According to r2SCAN, intermetallic TiV5Ir2 (P-4m2, tetragonal) has an Im ε_inter at ħω = 3 eV of 17 and an Im ε_inter at ħω = 5 eV of 11. According to r2SCAN, CaRh6Si4 (P-6m2) has an Im ε_inter at ħω = 3 eV of 13 and an Im ε_inter at ħω = 5 eV of 7.4. At the r2SCAN level, intermetallic ScZn2Al (Ama2, orthorhombic) shows an Im ε_inter at ħω = 0.5 eV of 50, an Im ε_inter at ħω = 0.75 eV of 51, an Im ε_inter at ħω = 1 eV of 38, an Im ε_inter at ħω = 1.25 eV of 32, an Im ε_inter at ħω = 1.5 eV of 30 and an Im ε_inter at ħω = 2 eV of 20. According to r2SCAN, Ti2CS (P63/mmc) has an Im ε_inter at ħω = 0.5 eV of 59, an Im ε_inter at ħω = 0.75 eV of 49, an Im ε_inter at ħω = 1 eV of 36, an Im ε_inter at ħω = 1.25 eV of 28, an Im ε_inter at ħω = 1.5 eV of 17 and an Im ε_inter at ħω = 2 eV of 14.